DFT results

Compound & Symmetry & Functional & Result \\
\hline
Cu$_{5}$Sn & C2/m & r2SCAN & electrons per atom (filled shells, Cu 3d) 9.8; band centre from the Fermi level (filled shells, Cu 3d) -3.23 eV; electrons per atom (filled shells, Sn 5s) 1.5; band centre from the Fermi level (filled shells, Sn 5s) -8.27 eV; electrons per atom (filled shells, Sn 5p) 3.4; band centre from the Fermi level (filled shells, Sn 5p) -4.22 eV \\
Y$_{2}$MgCBi & P4/mmm & r2SCAN & electrons per atom (filled shells, Y 4d) 2.1; electrons per atom (filled shells, C 2p) 3.7; band centre from the Fermi level (filled shells, C 2p) -2.81 eV; electrons per atom (filled shells, Bi 6s) 1.6; band centre from the Fermi level (filled shells, Bi 6s) -11.93 eV; electrons per atom (filled shells, Bi 6p) 3.9 \\